{"formula": "Mg2Sn2GeO8", "sg": "#5", "xc": "PBEsol", "G_Hill [GPa]": 54.73, "E_VRH [GPa]": 144.1, "maximum phonon frequency at Γ (simulation cell) [cm-1]": 678.2, "ΔH_mix relative to Mg2Ge3O8 (C2/m) and Mg2Sn3O8 (C2/m) [meV/atom]": 15.95, "ν_H": 0.317, "longitudinal acoustic velocity (polycrystalline average) [km s⁻¹]": 6.225}